DFT results

hybrid DFT (HSE06) predicts that LaAgSi [I4_1md] ((001) biaxial strain, ε = -2.4%) has a wavenumber of the lowest-lying optical phonon at the Brillouin zone centre (negative if imaginary) of 67.94 1/cm.

DFT (r2SCAN) predicts that Pb2Hg3Te5 [I-4m2] (remark: without LO-TO splitting) has a highest optical phonon frequency at Γ of 130 1/cm.

MACE-MPA-0 (machine-learned potential) gives Lu2Zr2O7 pyrochlore a wavenumber of the lowest-lying optical phonon at the Brillouin zone centre (negative if imaginary) of -37.60 1/cm.

hybrid DFT (HSE06) gives Ga5AlN6 [Cmmm] (remark: doubtful) a hole effective mass mh* harmonically averaged over directions of 0.604 mₑ.